the intermediate in the aqueous cleavage of the Si-H bond of Si(SiH3)3-H (a cluster model of silicon) by F⁻ (6 further explicit waters, etchant at 1 mol/L, associative path; at this point: adduct) was studied in ωB97M-V/SMD//B3LYP-D4, where its Si(central)–H(leaving) Wiberg index equals 0.90, its partial charge on the central Si from IAO population analysis equals 0.34 e, its q_IAO(leaving H) equals -0.15 e and its Wiberg index of the Si–F bond just formed equals 0.27.

Within ωB97M-V/SMD//B3LYP-D4, the first intermediate in the aqueous cleavage of the Si-H bond of SiH(GeH3)(OH)-H (a cluster model of SiGe) by F⁻ (3 further explicit waters, etchant at 1 mol/L, associative path; at this point: adduct) is found to have a Si(central)–H(leaving) Wiberg index of 0.90, a partial charge on the central Si from IAO population analysis of 0.96 e, a q_IAO(leaving H) of -0.20 e and a Wiberg index of the Si–F bond just formed of 0.36.

the third transition state in the aqueous oxidation of the Si-H bond of SiH(SiH3)(OH)-H (a cluster model of silicon) by peracetic acid (3 further explicit waters, etchant at 1 mol/L, multistep oxidation; at this point: H-O forms, Si-H breaks, O-O breaks and 3 H transfers) was studied in ωB97M-V/SMD//B3LYP-D4, where its Si(central)–H(leaving) Wiberg index equals 0.59, its partial charge on the central Si from IAO population analysis equals 0.95 e and its q_IAO(leaving H) equals -0.17 e.

the first intermediate in the aqueous cleavage of the Si-H bond of SiH(CH3)2-H (a cluster model of hydrogen-rich SiC or SiCO) by OH⁻ (3 further explicit waters, etchant at 1 mol/L, associative path; at this point: adduct) was studied in ωB97M-V/SMD//B3LYP-D4, where its Si(central)–H(leaving) Wiberg index equals 0.76, its partial charge on the central Si from IAO population analysis equals 1.06 e, its q_IAO(leaving H) equals -0.33 e and its Wiberg index of the Si–O bond just formed equals 0.31.

Within ωB97M-V/SMD//B3LYP-D4, the first transition state in the aqueous oxidation of the Si-H bond of Si(OH)-H on an edge of a ten-atom cage cut from silicon and capped with H, as on a (100) face (a cluster model of silicon) by H2O2 with HCl (3 further explicit waters, etchant at 1 mol/L, its parts already together, multistep oxidation; at this point: Si-O forms and H transfer) is found to have a Si(central)–H(leaving) Wiberg index of 0.93, a partial charge on the central Si from IAO population analysis of 0.64 e, a q_IAO(leaving H) of -0.11 e and a WBI of the forming Si–O bond of 0.14.

Within ωB97M-V/SMD//B3LYP-D4, the first transition state in the aqueous cleavage of the Si-H bond of Si(OSiH3)(SiH3)2-H (a cluster model of silicon's native oxide) by HF with H3O⁺ (3 further explicit waters, etchant at 1 mol/L, its parts already together, associative path; at this point: Si-F forms and 2 H transfers) is found to have a Si(central)–H(leaving) Wiberg index of 0.91, a partial charge on the central Si from IAO population analysis of 0.68 e, a q_IAO(leaving H) of -0.15 e and a WBI of the forming Si–F bond of 0.32.